Calculated properties

At the Hartree-Fock level, ordered CdS0.25Se0.75 (Pmn21) (under an applied pressure of 6 GPa) shows a lowest optical phonon at the zone centre (negative if imaginary) of 34.07 cm⁻¹.
At the HSE06 level, Cd1 I1 O2 Sb1 (P21/m) shows a lowest optical phonon at the zone centre (negative if imaginary) of 40.49 cm⁻¹.